Formula; Space group; Case; Method; Largest persistent d-electron local moment in the paramagnet [μ_B]; Largest unscreened (instantaneous) d-shell local moment [μ_B]
Mn2 Se4 Ti1; Cm; (010) face, slab thickness = 3.5 Å; PBEsol+DMFT; 4.772; 4.796